Calculated properties

crystal & symmetry & functional & cell volume per atom [Å^3/atom] \\
\hline
HfMoN2 & P-3m1 & GGA-PBE & 11 \\